{"formula": "Ag2 Sn1 Te3", "sg": "Cmc2₁, No. 36", "xc": "r2SCAN+rVV10", "one-dimensional rms displacement of Ag atoms at 0 K [Å]": 0.056, "one-dimensional rms displacement of Sn atoms at 0 K [Å]": 0.043, "one-dimensional rms displacement of Te atoms at 0 K [Å]": 0.045}
{"formula": "Mn1 Pd1 Se4 Ti1", "sg": "Cm, No. 8", "xc": "r2SCAN", "one-dimensional rms displacement of Mn atoms at 0 K [Å]": 0.050, "one-dimensional rms displacement of Pd atoms at 0 K [Å]": 0.043, "one-dimensional rms displacement of Ti atoms at 0 K [Å]": 0.048, "one-dimensional rms displacement of Se atoms at 0 K [Å]": 0.044}